Compound  Symmetry  System  Theory  Result
H₂Cd₂O₃  No. 164  2D sheet, layer count 1  G0W0+BSE  binding energy of the lowest Q = 0 exciton 0.887 eV; lowest dipole-allowed exciton energy 1.711 eV
Pb₄S₂SeTe  No. 166  (101̄0) surface plane, film thickness 5.0 Å  r2SCAN+rVV10  surface energy γ 0.42 J m-2
L12 Ni3Ge  Pm-3m  Bi substituting for Ge, 1 in 8  BEEF-vdW  substitution energy E_sub 1.94 eV
Sc2HfGa5  I4mm  -  r2SCAN+SOC  mean density of states in a window of roughly ±0.4 eV centred on EF 0.426 states/eV per atom